Compound  Case  Functional  Remark  Formation energy at the most stable site (charge +1) [eV]  Formation energy at the most stable site (charge -1, counting only the hydride at -1) [eV]  Formation energy at the most stable site (charge -1, as a hydroxyl beside two trapped electrons) [eV]
amorphous indium gallium oxide (In:Ga = 3:1 in atomic ratio) with interstitial hydrogen  EF at CBM, ½H2 as reference state, 180-atom structure no. 4  DD-PBE0  a learned potential made the glass; not checked against measurements  -0.88  0.68  0.32